DFT results

PBEsol predicts that LiRuY2 (space group Fm-3m) has a mass per unit volume of 5.860 g cm⁻³, a mean nearest-neighbour (NN) spacing of 2.974 Å, a length of lattice vector a of 6.868 Å and an average distance from the Y site to its 8 nearest neighbors of 2.974 Å.